Computed values

formula & case & theory & remark & result \\
\hline
Si dangling bond (backed by three O) with B in place of the Si near the interface of SiO2 on Si(001) (model 2) & 2.6 Å into the amorphous SiO2 from interface 1 & r2SCAN meta-GGA & one site in one model; not checked against measurements & passivation reaction energy (negative if exothermic) exchanging atoms with α-rhombohedral B and Si (Fermi level at mid-gap of Si) -1.35 eV \\
B-for-Si substitution at a Si dangling bond with three C back-bonds near the Al$_2$O$_3$/4H-SiC(0001) interface & 0.9 Å into the 4H-SiC from interface 1, the Si face, (0001), of 4H-SiC against Al2O3 & r2SCAN meta-GGA & one site in one model; not checked against measurements & passivation reaction energy (negative if exothermic) exchanging atoms with α-rhombohedral B and Si (Fermi level at mid-gap of 4H-SiC) -0.33 eV \\